Simulation summary

[r2SCANh] SnZrS₄ (P2/m), sheet, number of layers: 2: calculated minimum vertical band gap = 1.820 eV
[PBEsol] zinc-blende InP (F-43m): calculated E_g = 0.6 eV; vs experiment: band gap = 1.42 eV (zincblende, 0 K)
[optB88-vdW] Sn₂Ge₂Se₃Te (Pm), sheet, layer count 1 (remark: doubtful): conduction-band effective mass = 0.16 m0
[r2SCAN+D3(BJ)] 4H-lead(II) iodide (P6₃mc), sheet, number of layers: 2: E_vac − E_VBM = 6.6 eV
[HSE06] SnLi₂N₂ (112̄0) (P3̄m1), 4.9 Å thick: E_vac − E_VBM = 4.9 eV
[revPBE] HfZrC2 (P4/mmm), neutral Zr vacancy, 32-atom cell, from the pure elements (remark: doubtful: it includes the strain energy of another functional's geometry): E_form = 8.8 eV
[PW91] HfCu (Pm-3m), (110) surface, 11.3 Å film: surface energy = 1.7 J/m^2
[MACE-MPA-0 (machine-learned potential)] SnSiGe₂ (P3m1), neutral Ge monovacancy (V_{Ge}) (site 6 of 6), 36-atom supercell, elemental reference states: E_form = 0.9 eV
[SevenNet-l3i5 (machine-learned potential)] PtIr₆ (Immm): ΔE_f = 0.0 eV/atom
[r2SCAN] anatase-type stannic oxide (I4₁/amd), As on the O site (As_{O}), on 1 of 20 sublattice sites: total magnetic moment per cell = 1 μB, maximum atom-resolved spin moment = 0.424 μB
[PBE] AuSrSi₃ (I4mm), Zn on the Au site (Zn_{Au}), on 1 of 5 sublattice sites: density of states N(E) averaged over approximately E_F ± 0.4 eV = 0.268 states/eV per atom
[PBE0] Sc4Y2O9 (R3), N substituting for O (site 3 of 5), 11.1% N (remark: doubtful): calculated largest gap near E_F = 3.332 eV
[PBE+D3(BJ)] NbTaS₄ (Cm), sheet, layer count 1: average nearest-neighbor distance = 2.466 angstrom, thickness t measured between outermost atomic centres = 3.165 angstrom, a-axis lattice constant = 3.306 angstrom, length of lattice vector b = 5.747 angstrom
[LDA] Ga2TeSe, neutral Ga vacancy (next to 1 Ga and 3 Se) in a sheet, 36-atom cell (remark: doubtful): WF = 5.4 eV
[r2SCAN+D3(BJ)] monoclinic hafnia (001), 13.1 Å thick: electron affinity χ = 3.1 eV; vs experiment: HfO2 (phase not stated): electron affinity = 2.7 eV
[r2SCAN] lithium zinc phosphide (F4̄3m), neutral Li-on-Zn antisite defect (Li_{Zn}), 24 atoms per supercell: mean outward relaxation of the nearest neighbours around the defect = 0.034 angstrom, maximum atomic displacement in the host lattice = 0.043 angstrom
[r2SCAN] Ni4GeSi, (010) film, about 10 Å thick (on the ordered crystal's own axes), with Ti for the outermost Ge: WF = 3.3 eV
[RPBE] HfSSe, sheet: calculated largest gap near E_F = 0.766 eV, calculated HOMO-LUMO energy gap ΔE_HL = 0.766 eV
[r2SCAN+D4] dicalcium nitride (112̄0) (R3̄m), 3.6 Å thick: calculated E_g = 0.0 eV
[r2SCAN+D4] skippenite (Bi₂Se₂Te) (R3̄m), sheet, number of layers: 2: E_vac − E_VBM = 5.8 eV
[PBEsol] rutile iridium dioxide, neutral O self-interstitial (Oᵢ), 24-atom supercell, Ir-rich conditions: E_form = 4.7 eV
[PBEsol] Al₄Te₂SeS, sheet: conduction-band effective mass = 0.44 m0
[r2SCAN+D3(BJ)] trigonal selenium (P3₂21), P on a lattice site (P_{Se}), on 1 of 27 sublattice sites: a-axis lattice constant = 4.279 angstrom, c-axis lattice parameter = 5.021 angstrom, average distance from the dopant site to its 2 nearest neighbors = 2.327 angstrom, atomic volume change ΔΩ/Ω_0 = -2.133 %
[PBEsol] CuAl₂, (110) film, about 8 Å thick, with ruthenium in place of the outermost aluminum: WF = 4.9 eV
[r2SCANh] TaVO5 (P21/m), (010) surface, 3.7 Å film: E_vac − E_VBM = 7.8 eV
[PBE+D3(BJ)] tetradymite-type Sb₂SeTe₂, sheet, layer count 1: ΔE_f = -0.1 eV/atom
[PBEsol] SrAs (P-62m), (10-10) surface, 14.3 Å film (remark: doubtful): density of states N(E) averaged over approximately E_F ± 0.2 eV = 0.246 states/eV per atom
[r2SCAN] CsSeO₄ (I4₁/amd), neutral Cs monovacancy (V_{Cs}), 24-atom supercell, elemental reference states: E_form = 7.1 eV
[HSEsol] Hf2ZrTiO8 (Pmm2), neutral Hf vacancy (site 1 of 2), 24-atom cell (remark: doubtful: the moment doesn't fit the electron count, so bands are partly filled on this k-mesh): calculated largest gap near E_F = 1.222 eV, calculated HOMO-LUMO energy gap ΔE_HL = 0.000 eV, total magnetic moment per cell = 3.5 μB, maximum atom-resolved spin moment = 0.632 μB
[PBE+D3(BJ)] InVP2I2 (P-6m2), Cl substituting for I, 1 in 8: a-axis lattice constant = 3.743 angstrom, c-axis lattice parameter = 12.24 angstrom, average distance from the dopant site to its 3 nearest neighbors = 2.806 angstrom, atomic volume change ΔΩ/Ω_0 = -1.679 %
[SCAN] Ge7Si5 (P3m1): calculated largest gap near E_F = 0.444 eV, calculated HOMO-LUMO energy gap ΔE_HL = 0.444 eV
[LDA] Bi₄SnTe₇ (P3̄m1), neutral Bi-on-Te antisite defect (Bi_{Te}) (site 1 of 4), 36-atom supercell, elemental reference states: E_form = 1.1 eV